First-principles data

Within HSE06, AlP3 (space group R-3m, No. 166) is found to have a theoretical energy gap of 0.0 eV. Within HSE06, ZrGe (space group P63/mmc, No. 194) is found to have a DOS within ~0.2 eV of E_F of 0.260 states/eV per atom and an average electron speed at the Fermi level of 6.080 10⁵ m/s.